Calculated properties

| crystal | system | functional | remark | thermodynamic threshold (T = 0 K) [eV] |
|---|---|---|---|---|
| gas-phase ion-pair formation e⁻ + EtNH2 → CH3CHNH2⁺ + H⁻ + e⁻ | parent molecule: ethylamine | PBE0-D3(BJ)//ωB97X-D3(BJ) | not checked against measurements | 8.85 |
| ZrCl3(OH2)⁻ + Cl dissociation channel of electron attachment to an isolated ZrCl4(OH2) molecule | - | ωB97M-V//ωB97X-D3(BJ) | not checked against measurements; a ground state's spin is unsure | 3.61 |
| gas-phase dissociative ionization e⁻ + GeCl3(NMe2) → GeCl2(NMe2) + Cl⁺ + 2 e⁻ | - | r²SCAN-D4//ωB97X-D3(BJ) | not checked against measurements | 16.64 |
| gas-phase dissociative electron attachment e⁻ + BMe2(SiCl3) → BMe(SiCl3) + CH3⁻ | - | CCSD(T)//ωB97X-D3(BJ) | not checked against measurements | 4.29 |
| the gas-phase dissociative ionization e⁻ + MoCl3(PMe3) → MoCl3 + PMe3⁺ + 2 e⁻ | - | PBE0-D3(BJ)//ωB97X-D3(BJ) | not checked against measurements; a ground state's spin is unsure | 9.14 |
| gas-phase dissociative electron attachment e⁻ + AlF3(OMe2) → AlF3⁻ + Me2O | - | ωB97M-V//ωB97X-D3(BJ) | not checked against measurements | 0.68 |
| the gas-phase dissociative electron attachment e⁻ + AlCl2(NMe2) → AlCl2⁻ + NMe2 | - | CCSD(T)//ωB97X-D3(BJ) | not checked against measurements | 1.73 |
| the gas-phase dissociative ionization e⁻ + GaMe(iPr) → Ga(iPr)⁺ + CH3 + 2 e⁻ | - | CCSD(T)//ωB97X-D3(BJ) | not checked against measurements | 8.58 |
| dissociative electron attachment to gas-phase CoF3 yielding F⁻ and CoF2 | - | ωB97M-V//ωB97X-D3(BJ) | not checked against measurements | -0.43 |
| YH(NH2)⁻ + H dissociation channel of electron attachment to an isolated YH2(NH2) molecule | - | B2GP-PLYP-D3(BJ)//ωB97X-D3(BJ) | not checked against measurements | 2.20 |
| gas-phase ion-pair formation e⁻ + SnHEt3 → SnHEt2⁻ + C2H5⁺ + e⁻ | - | r²SCAN-D4//ωB97X-D3(BJ) | not checked against measurements | 9.11 |
| the gas-phase dissociative electron attachment e⁻ + RuOCl3 → RuCl3 + O⁻ | - | r²SCAN-D4//ωB97X-D3(BJ) | not checked against measurements | 3.02 |